Computed values

Ta2O5 in Cmmm, (010) surface, 6.6 Å film / HSE06@PBE / electron affinity 3.11 eV [measured: Ta2O5 (phase not stated): electron affinity 3.2 eV]
ZrO2 in P42/nmc, (101) surface, 11.8 Å film / PBEsol / electron affinity 3.19 eV [measured: ZrO2 (phase not stated): electron affinity 2.5 eV]
MgBe$_3$O$_4$ (010) surface in No. 8, film thickness 5.7 Å / PW91 / electron affinity 2.04 eV
ordered In$_{0.5}$Ga$_{0.5}$S in No. 186, sheet, 4L / r²SCAN+D3(BJ) (remark: doubtful) / electron affinity 5.54 eV
Be$_3$CdS$_3$Se (11$\bar{2}$0) surface in No. 160, film thickness 9.0 Å / PBE / electron affinity 3.61 eV
GeO$_2$, (001) film, thickness ~9 Å, Se replacing the outermost O atoms / HSE06 / electron affinity 4.74 eV
PbGeSSe (100) surface in No. 31, film thickness 8.0 Å / LDA / electron affinity 4.04 eV
In$_3$NAs$_2$ (100) surface in No. 44, film thickness 4.0 Å / HSE03 / electron affinity 3.49 eV
SiO$_2$, (100) film, thickness ~8 Å, S replacing the outermost O atoms / PBE (remark: doubtful) / electron affinity 3.67 eV
3R-AgAlO$_2$ (11$\bar{2}$0) surface, film thickness 5.8 Å / PBEsol / electron affinity 3.77 eV
ordered Mg$_{0.8}$Cd$_{0.2}$Se (11$\bar{2}$0) surface in No. 160, film thickness 8.5 Å / LAK / electron affinity 3.49 eV
Ga$_2$AlAs$_3$ (010) surface in No. 44, film thickness 6.0 Å / optB88-vdW / electron affinity 5.13 eV